DFT results

* C$_{12}$H$_{10}$CuN$_{12}$ (P-1, No. 2), +1.5% biaxial strain in (001), no Poisson relaxation: rVV10 largest local spin magnetic moment μ$_{spin}$ 0.615 μB, ΔE vs. the undeformed cell 0.511 meV/atom, mean in-plane stress (negative in compression) 0.474 GPa
* KAgRuCl$_6$ (P312, No. 149): HLE17 (remark: doubtful: the cells may be in different spin or electronic states, so their differences needn't come from the stated change) largest local spin magnetic moment μ$_{spin}$ 1.486 μB